When MgVO3 in Cmcm, #63 (-2% axial strain in the [001] direction) is calculated with HSE06+BSE, the electron–hole binding energy of the lowest direct excitonic state is 3.311 eV and the photon energy of the first optically allowed exciton resonance is 2.909 eV.
We ran HSE06+BSE on Cs2O8IBr in I-4m2, #119 and found that its electron–hole binding energy of the lowest direct excitonic state is 3.271 eV and its photon energy of the first optically allowed exciton resonance is 2.946 eV.
When CdBr3 in C2, #5 is calculated with G0W0+BSE, the electron–hole binding energy of the lowest direct excitonic state is 2.277 eV and the 589 nm refractive index with excitonic contributions included is 1.916.
Measurements on GeO2 (quartz, P3121) find a refractive index of 1.735. When alpha-cristobalite GeO2 in P41212, #92 is calculated with HSE06+BSE, the electron–hole binding energy of the lowest direct excitonic state is 0.880 eV and the 589 nm refractive index with excitonic contributions included is 1.774.
We ran HSE06+BSE on K2NaNbO4 in I-4, #82 and found that its electron–hole binding energy of the lowest direct excitonic state is 1.413 eV, its photon energy of the first optically allowed exciton resonance is 4.363 eV and its 589 nm refractive index with excitonic contributions included is 1.738.
When WO2Cl2 in Pmc21, #26 is calculated with HSE06+BSE, the electron–hole binding energy of the lowest direct excitonic state is 0.978 eV and the photon energy of the first optically allowed exciton resonance is 2.667 eV.
We ran HSE06+BSE on GaAsS4 in I-4 and found that its electron–hole binding energy of the lowest direct excitonic state is 0.602 eV, its photon energy of the first optically allowed exciton resonance is 2.935 eV and its 589 nm refractive index with excitonic contributions included is 2.604.
When YNbO4 in Cmcm, #63 is calculated with HSE06+BSE, the electron–hole binding energy of the lowest direct excitonic state is 1.116 eV, the photon energy of the first optically allowed exciton resonance is 4.786 eV and the 589 nm refractive index with excitonic contributions included is 1.974.